Computed values

## BaAlBO<sub>4</sub> (No. 8)
r2SCAN shifted to the HSE06 gap results
n (λ = 589 nm, E at 7° to c): 1.67
index of refraction along b at a wavelength of 589 nm: 1.69
index of refraction at 589 nm approximately perpendicular to the bc-plane: 1.69

## Sr2AgHfS5 (Cmc21)
HSE06 results
calculated electronic band gap: 0.00 eV